[HSE06 on r2SCAN geometries] amorphous phase of InGaZnO₄ (270 K/ps quench), O atom (bonded to 3 Ga and 1 Zn; to 2 Ga and 1 Zn without the defect; 2.48 Å from the defect) at interstitial H (charge -1; as H on metal; nearest metals Ga at 1.7 Å, In at 2.0 Å, In at 2.7 Å, Ga at 3.1 Å and Ga at 3.1 Å) (remark: such values missed their lab check; a learned potential made the glass; usually not the lowest form at this charge; the sign means little, as η is near 1): C_Q(¹⁷O) = 3.74 MHz